formula  space group  system  measured  method  remark  result
Ta₂Te₂Se  C2/m  -  -  r²SCAN+D3(BJ)  -  electronic DOS in a window of about ±0.2 eV centered on the Fermi energy 0.350 states/eV per atom
LaPt₄Zn₂Al  R3̄m  -  -  vdW-DF3-opt2  -  electronic DOS in a window of about ±0.2 eV centered on the Fermi energy 0.440 states/eV per atom
SrH₂S₂  P3̄m1  nanosheet, 4 layers  -  HSEsol  -  computed smallest direct gap 4.697 eV; mh* (harmonic average over directions) 0.779 m₀
orthorhombic platinum silicide  -  Si-site Cd (Cd_{Si}), 1 in 16  -  LDA  -  electronic DOS in a window of about ±0.4 eV centered on the Fermi energy 0.237 states/eV per atom
MnTa₂S₄Se₂  P3m1  Ta-site vanadium (site 1 of 2), 1 in 8  -  HSE06  not the ground state  highest spin moment of any atom 3.740 μB
(100)-oriented Zr₄NS surface  I4₁md  7.9 Å film  -  HSE06  -  vacuum work function 3.21 eV
InGa₃Al₂N₆  R3  -  -  PET-OMat-S (machine-learned potential)  -  heat of formation -0.72 eV/atom
(001)-oriented CaPdIn₂ surface  Cmcm  7.7 Å film  -  vdW-DF2  -  vacuum work function 3.80 eV
Mg₂Sn₂GeO₈  C2/m  Sn-site Ga (Ga_{Sn}), 1 in 4  -  r2SCAN  -  M_tot per cell 1 μB; highest spin moment of any atom 0.571 μB
Sc₂RhGeSi  C2/m  neutral Ge vacancy (V_{Ge}), 30-atom cell  -  HSE06  -  electronic DOS in a window of about ±0.4 eV centered on the Fermi energy 0.461 states/eV per atom
MgScNi₄  F4̄3m  Ni-site Mn (Mn_{Ni}), 1 in 16  -  PBEsol  -  substitutional energy 0.63 eV
Ba2Mg3AlGe4  P-4m2  -  -  HSE06  -  compression modulus 49 GPa
ScNiPt₄  Cmmm  -  -  r2SCAN  -  electronic DOS in a window of about ±0.4 eV centered on the Fermi energy 0.784 states/eV per atom
Fe2Ir5Ni2  -  (001) film, about 11 Å thick (on the ordered crystal's own axes), with Mn for the outermost Fe  -  vdW-DF-C09  -  electronic DOS in a window of about ±0.2 eV centered on the Fermi energy 1.215 states/eV per atom; spin polarization near the Fermi level 11.57 %; highest spin moment of any atom 3.516 μB
TiTe₄  P4/mcc  -  -  OFR2  -  V/N 28.9 A^3/atom
TaWS₂Se₂  Pm  Se-site Cl (Cl_{Se}) (site 1 of 4), 1 in 8  -  MS1  doubtful: it includes the strain energy of another functional's geometry  substitutional energy 0.82 eV
Pt₃Al  P4/mbm  Al-site Sc (Sc_{Al}), 1 in 8  -  MACE-MPA-0 (machine-learned potential)  -  substitutional energy -1.11 eV
(101̄0)-oriented Y₂PdAs₂ surface  P6₃mc  11.0 Å film  -  PBEsol  -  electronic DOS in a window of about ±0.2 eV centered on the Fermi energy 0.397 states/eV per atom
SrY3In2  Pmc21  -  -  PET-OMAD-S (machine-learned potential)  -  compression modulus 40 GPa
4H-zinc sulphide  P6₃mc  Zn-site vanadium (site 2 of 2), 1 in 16  undoped ZnS (4H, P63mc): band gap 3.85 eV  r2SCAN  doubtful: the run may have ended in a false, metastable or unconverged electronic or spin state  computed largest spacing between adjacent energy levels near the Fermi level 1.000 eV; computed energy gap between occupied and unoccupied states 0.000 eV
Y₃GeTe₂  Immm  -  -  HSE06  -  electronic DOS in a window of about ±0.4 eV centered on the Fermi energy 0.289 states/eV per atom
(100)-oriented Sc₂InN₃ surface  P4/nmm  6.4 Å film  -  PBEsol  -  surface energy σ 2.30 J/m^2
TiRh₂  -  film with its surfaces parallel to the (010) planes, about 12 Å thick  -  HSE06  -  vacuum work function 4.98 eV
Cu2CdSiTe4  Fmm2  -  -  PET-OMat-S (machine-learned potential)  -  V/N 28.7 A^3/atom
(100)-oriented In₃AlSb₄ surface  C2/m  21.0 Å film  -  r2SCAN  -  electronic DOS in a window of about ±0.2 eV centered on the Fermi energy 0.468 states/eV per atom
(110)-oriented thortveitite-type manganese pyroarsenate surface  -  5.2 Å film  -  HSE06  not the ground state  avg. NN distance rNN 1.754 angstrom; film thickness measured between the outermost atomic centers 4.214 angstrom; minimum atomic pair distance r_min 1.663 angstrom
nickel polonide  P6₃/mmc  -  -  PET-MAD-S 1.6 (machine-learned potential)  without LO-TO splitting  highest Γ-point phonon frequency 158 1/cm
PtSTe  C2/m  neutral Pt vacancy, 36-atom cell  -  r²SCAN+D3(BJ)-ATM  -  electronic DOS in a window of about ±0.4 eV centered on the Fermi energy 0.241 states/eV per atom
Mg₄Y₃Cu₂  -  film with its surfaces parallel to the (001) planes, about 8 Å thick (on the ordered crystal's own axes), with La for the outermost Y  -  WC  -  vacuum work function 2.04 eV
Cd₅Zn₂S₆Se  R3m  neutral native Se interstitial (Seᵢ), 42-atom cell, from the pure elements  -  optB88-vdW  doubtful: it includes the strain energy of another functional's geometry  formation energy E_f 2.02 eV
YbAu₂Si₂  -  film with its surfaces parallel to the (100) planes, about 11 Å thick, with Pt for the outermost Au  -  SCAN+rVV10  doubtful  electronic DOS in a window of about ±0.2 eV centered on the Fermi energy 0.372 states/eV per atom
hexagonal C40 titanium disilicide  -  Ti-site Ta (Ta_{Ti}), 11.1% Ta  -  r2SCAN  -  lattice parameter a 4.716 angstrom; c 6.557 angstrom; mean dopant-site bond length (CN = 10) 2.686 angstrom; relative change in volume per atom 0.340 %